{"compound": "CH3NCH on Mo/N-terminated β-Mo2N(001)", "method": "rev-vdW-DF2", "remark": "this method missed its lab check", "formation energy (against CH4(g), NH3(g) and H2(g)) [eV]": 1.02}
{"compound": "gaseous MoO(NH2NH)F3", "method": "ωB97X-D3(BJ)", "dipole moment [D]": 7.24}